{"compound": "triclinic RbLi₂InBr₅Cl", "space_group": "P1, triclinic", "system": "at 2 GPa", "method": "mTASK", "calculated VBM–CBM gap [eV]": 4.63}
{"compound": "monoclinic ordered Sc₀.₅In₀.₂₅Al₀.₂₅N", "space_group": "C2/m, monoclinic", "system": "-2.4% uniaxial strain along [100]", "method": "BEEF-vdW", "calculated VBM–CBM gap [eV]": 1.60}
{"compound": "orthorhombic AlGa₄N₃O₃", "space_group": "Pmm2, orthorhombic", "method": "DFT (LDA)", "calculated VBM–CBM gap [eV]": 1.97}
{"compound": "trigonal PbGe₂SeTe₂", "space_group": "P3m1, trigonal", "method": "hybrid DFT (HSE06)", "calculated VBM–CBM gap [eV]": 0.95}
{"compound": "orthorhombic Sc₄As₃Te", "space_group": "Cmmm, orthorhombic", "method": "r2SCAN+rVV10", "calculated VBM–CBM gap [eV]": 0.00}
{"compound": "orthorhombic K₄IBrCl₂F₄", "space_group": "Amm2, orthorhombic", "system": "-4.5% biaxial strain in the (001) plane, other dimensions held", "method": "ωB97X", "calculated VBM–CBM gap [eV]": 8.12}
{"compound": "orthorhombic W₂CuRh", "space_group": "Pmm2, orthorhombic", "method": "HSE12", "calculated VBM–CBM gap [eV]": 0.00}
{"compound": "MgCd2F6", "space_group": "P-31m", "method": "PBEsol+U", "calculated VBM–CBM gap [eV]": 3.51}